[DFT-r2SCAN] W2MoMnB4 (space group Pmm2): total magnetic moment per atom = 0.3 Bohr magnetons per atom